{"formula": "triclinic AlVO3(010) surface", "sg": "P-1", "case": "O-terminated, with Al beneath, from the bulk band edges", "xc": "HSE06", "ionisation energy [eV]": 6.77}
{"formula": "monoclinic UOBr2", "sg": "Cm", "xc": "r2SCAN+rVV10", "E_above_hull [meV per atom]": 3, "E_coh per atom [eV atom⁻¹]": 5.35, "density [g/cm^3]": 7.24, "formation energy with SOC [eV atom⁻¹]": -2.401, "observed": "UOBr2 (phase not stated): formation enthalpy = -979.5 kJ/mol (298.15 K, re-evaluated from oxidation in HCl-FeCl3 solution, solution calorimetry)"}
{"formula": "monoclinic ordered Hf0.5Zr0.5O2", "sg": "Pc", "case": "La-for-Zr substitution neighboring an Y-for-Hf substitution, an ordered alloy", "xc": "HSE06", "remark": "the host may rearrange around La_Zr–Y_Hf(+1); the host may rearrange around La_Zr(+1)", "association energy for La_Zr[+] + Y_Hf[0] -> (La_Zr-Y_Hf)[+] (isolated defects minus complex) [eV]": 0.84}
{"formula": "monoclinic CaCuP2O7(001) surface", "sg": "P2_1/c", "case": "O-terminated, with Ca beneath, from the bulk band edges", "xc": "r²SCAN", "electron affinity χ [eV]": 5.20}
{"formula": "hexagonal CuH(10-10) surface", "sg": "P6_3mc", "case": "CuH-terminated, with CuH beneath, from the bulk band edges", "xc": "HSE06", "electron affinity χ [eV]": 3.54}
{"formula": "tetragonal BeCdSn2As4", "sg": "I-42m", "xc": "r2SCAN+rVV10", "Be–As nearest-neighbor distance [Å]": 2.26, "Cd–As nearest-neighbor distance [Å]": 2.62, "Sn–As nearest-neighbor distance [Å]": 2.62}
{"formula": "orthorhombic Ba2CaF6", "sg": "Immm", "case": "K-for-Ba substitution", "xc": "HSE06", "acceptor level (0/-) above Ev [eV]": 1.45, "acceptor level (0/-) below Ec [eV]": 7.21}
{"formula": "B1 YN", "case": "Y-site vacancy, in the growth that favours it most", "xc": "r2SCAN with HSE06 band edges", "defect formation energy at the valence band maximum (q = +3) [eV]": 5.07, "defect formation energy at the valence band maximum (q = -2) [eV]": 7.87, "defect formation energy at the valence band maximum (q = -3) [eV]": 8.14}
{"formula": "β-Ga2O3", "case": "N-for-O substitution neighboring a Ga-site vacancy", "xc": "r²SCAN", "remark": "N_O–v_Ga can rearrange into a lower defect", "transition level (4+/3+) above Ev [eV]": 0.83}
{"formula": "4H-SiC", "case": "Cl-for-C substitution neighboring a Ga-for-Si substitution", "xc": "HSE06", "net spin moment at charge +2 [Bohr magnetons]": 0, "net spin moment at charge +1 [Bohr magnetons]": 1, "net spin moment at charge 0 [Bohr magnetons]": 0, "net spin moment at charge -1 [Bohr magnetons]": 1, "net spin moment at charge -2 [Bohr magnetons]": 0}
{"formula": "cubic MgAl7(110) surface", "sg": "Fm-3m", "case": "terminated by a half-occupied layer of Al, with MgAl3 beneath", "xc": "r²SCAN", "work function [eV]": 4.04}
{"formula": "cubic ordered Ga0.75Al0.25P", "sg": "P-43m", "case": "P on the Ga site, in the growth that favours it most", "xc": "r2SCAN with HSE06 band edges", "defect formation energy with EF halfway between the VBM and CBM [eV]": 1.90}